## Ba2TiSnO6 (P4/mmm), (001) in-plane biaxial strain of +2%
AM05 results
calculated VBM–CBM gap: 1.76 eV

## PbSnI6 (R3)
GW (G₀W₀@PBE) results
calculated minimum direct energy gap: 1.482 eV

## ScVC2 (R-3m)
PET-OMat-S (machine-learned potential) results
elastic stiffness coefficient c44: 173.2 GPa
ν (Hill average): 0.219
polycrystalline longitudinal elastic wave velocity vl: 9.490 km/s
polycrystalline shear wave velocity: 5.691 km/s
elastic-constant Debye temperature TD: 854.5 K

## ThCu2Si2 (I4/mmm)
AM05 results
average DOS within approximately ±0.2 eV of the Fermi level: 0.280 states/eV per atom

## HgTiPt2 (Fm-3m)
GGA-PBE results
average DOS within approximately ±0.2 eV of the Fermi level: 0.709 states/eV per atom
mean Fermi velocity ⟨vF⟩: 4.509 10⁵ m/s

## In2AlN3 (P3m1)
PBE0 results
calculated VBM–CBM gap: 1.84 eV

## Fe (I4/mmm), (001) in-plane biaxial strain of -0.5%
GGA-PBE results
magnetization M: 0.00 μB per atom
experimental value: Fe (bct, I4/mmm): saturation moment per atom 2.2 μB (40 K, 0.8 nm film on MgO(001), Au capped, polarised neutron reflection)

## T′-La2CuO4 (I4/mmm)
GGA-PBE results
remark: doubtful
average DOS within approximately ±0.2 eV of the Fermi level: 0.132 states/eV per atom